Task: estimate the PBEsol result for the (100) surface plane of Co2CsS2 [I4/mmm] (3.7 Å thick).
Answer: calculated band gap 0.0 eV

Task: estimate the HSE06 result for a thin (010)-oriented layer of PtCa2P (roughly 9 angstroms thick, using the ordered phase's crystallographic axes, outermost calcium atoms replaced by barium).
Answer: calculated band gap 0.0 eV

Q: What does PBEsol give for ZnMn2O6 [P-31m]?
A: The calculated band gap is 0.0 eV.

Q: What does LAK give for SnO2 [C2/m]?
A: The calculated band gap is 2.3 eV.
In experiments on SnO2 (phase not stated), the band gap is 3.6 eV (macroscopic bulk).

Task: estimate the HSE06 result for the (110) surface of Mg2NbPd3 [P4/mmm] (8.2 Å film).
Answer: calculated band gap 0.0 eV

Task: estimate the HSE06 result for a thin (110)-oriented layer of Y5Te (approximately 13 Å thick).
Answer: calculated band gap 0.0 eV

Task: estimate the HSE06 result for Ru2Ag3Cu3 [C2/m].
Answer: calculated band gap 0.0 eV

Q: What does HSE06 give for a thin (010)-oriented layer of CuAg5 (t_film ≈ 8 Å, surface ∥ parent {11-20}_hex)?
A: The calculated band gap is 0.0 eV.

Q: What does GAM give for the (001) surface plane of GaRh6Sc5 [Immm] (13.3 Å thick)?
A: The calculated band gap is 0.0 eV.

Q: What does HSE06 give for AgPdO2 [P2/m]?
A: The calculated band gap is 1.2 eV.

Q: What does PBEsol give for the (100) surface plane of RhFeBaP2 [I-4m2] (5.8 Å thick)?
A: The calculated band gap is 0.0 eV.

Task: estimate the HSE06 result for the (11-20) surface plane of Ga3NPSb [P3m1] (7.5 Å thick).
Answer: calculated band gap 0.9 eV

Task: estimate the r2SCAN result for NiCoMo2Ge2 [Pmc21].
Answer: calculated band gap 0.0 eV

Q: What does PBEsol+D3 give for the (11-20) surface plane of SnCdO3 [R3c] (5.5 Å thick)?
A: The calculated band gap is 0.9 eV.
Measurements on bulk SnCdO3 (perovskite) find a band gap of 3.0 eV.

Task: estimate the HSE06 result for PbCoCu2Se4 [Fmm2].
Answer: calculated band gap 0.0 eV

Task: estimate the HSEsol result for C14 Laves phase Re2Lu.
Answer: calculated band gap 0.0 eV